{"formula": "L12 TaRh3", "case": "[110], [001] shear strain component = +4.5%", "xc": "DFT-r2SCAN", "mean NN distance [Å]": 2.689, "minimum distance from Ta to its nearest neighbors [Å]": 2.689, "first-shell Ta bond distance (max.) [Å]": 2.776}
{"formula": "La1 S1 Sb1 Sr1", "sg": "No. 160", "case": "with the lattice vectors of SrLaAsS", "xc": "DFT-HSE06", "mean NN distance [Å]": 3.022, "avg. NN distance at the Sb site (6 neighbors) [Å]": 3.135}
{"formula": "NdHI2", "sg": "P63/mmc", "case": "+1.5% shear strain between [11-20] and [0001]", "xc": "rVV10", "mean NN distance [Å]": 2.818, "minimum distance from I to its nearest neighbors [Å]": 3.235, "first-shell I bond distance (max.) [Å]": 3.242}
{"formula": "K3Sc2AlSb3H3", "sg": "R3", "case": "on the lattice of Rb3Sc2AlSb3H3", "xc": "DFT-r2SCAN", "mean NN distance [Å]": 2.304, "avg. NN distance at the K site (3 neighbors) [Å]": 2.899}
{"formula": "Au1 Ca2", "sg": "No. 139", "case": "with the lattice vectors of Ca2Rh", "xc": "DFT-r2SCAN", "mean NN distance [Å]": 3.033, "avg. NN distance at the Au site (8 neighbors) [Å]": 3.033}
{"formula": "TiGeO4", "sg": "P21212", "case": "on the lattice of SnGeO4", "xc": "DFT-r2SCAN", "mean NN distance [Å]": 1.933, "avg. NN distance at the Ti site (6 neighbors) [Å]": 2.005}
{"formula": "hexagonal GaTe", "sg": "P63/mmc", "case": "+5.4% shear strain between [11-20] and [1-100]", "xc": "r²SCAN+D3(BJ)", "mean NN distance [Å]": 2.536, "minimum distance from Te to its nearest neighbors [Å]": 2.646, "first-shell Te bond distance (max.) [Å]": 2.683}
{"formula": "Au1 Ca2 Cu1 P2", "sg": "No. 187", "case": "(10-10)-plane biaxial strain: +1%, cell clamped out of plane", "xc": "DFT-r2SCAN", "mean NN distance [Å]": 2.633, "minimum distance from P to its nearest neighbors [Å]": 2.397, "first-shell P bond distance (max.) [Å]": 2.414}
{"formula": "Ag2 Ba1 Ca1 Sn2", "sg": "No. 44", "case": "(100)-plane biaxial strain: -2.25%, cell clamped out of plane", "xc": "DFT-r2SCAN", "mean NN distance [Å]": 2.964, "minimum distance from Sn to its nearest neighbors [Å]": 2.808, "first-shell Sn bond distance (max.) [Å]": 3.558}
{"formula": "Al2 Ga4 P5 Sb1", "sg": "No. 156", "case": "with the lattice vectors of Ga4Al2As5Sb", "xc": "DFT-r2SCAN", "mean NN distance [Å]": 2.462, "avg. NN distance at the P site (4 neighbors) [Å]": 2.465}
{"formula": "Se2 V3", "sg": "No. 139", "case": "with the lattice vectors of V3Te2", "xc": "rVV10", "mean NN distance [Å]": 2.621, "avg. NN distance at the Se site (5 neighbors) [Å]": 2.634}
{"formula": "PbZn4Se2Te3", "sg": "R3m", "case": "on the lattice of CdZn4Se2Te3", "xc": "DFT-HSE06", "mean NN distance [Å]": 2.543, "avg. NN distance at the Pb site (4 neighbors) [Å]": 2.911}
{"formula": "Br1 H4 I1 Rb6", "sg": "No. 12", "case": "with the lattice vectors of Cs6H4IBr", "xc": "DFT-r2SCAN", "mean NN distance [Å]": 3.275, "avg. NN distance at the Rb site (6 neighbors) [Å]": 3.407}
{"formula": "Nb2 Ni3", "sg": "No. 71", "case": "with the lattice vectors of Nb2Pt3", "xc": "DFT-r2SCAN", "mean NN distance [Å]": 2.685, "avg. NN distance at the Ni site (12 neighbors) [Å]": 2.822}
{"formula": "Cu1 Pd5 Zn2", "sg": "No. 139", "case": "with the lattice vectors of Pd5Au2Cu", "xc": "DFT-r2SCAN", "mean NN distance [Å]": 2.758, "avg. NN distance at the Zn site (12 neighbors) [Å]": 2.780}
{"formula": "LuSi2NbO8", "sg": "I-4", "case": "on the lattice of ScSi2NbO8", "xc": "DFT-r2SCAN", "mean NN distance [Å]": 1.715, "avg. NN distance at the Lu site (8 neighbors) [Å]": 2.238}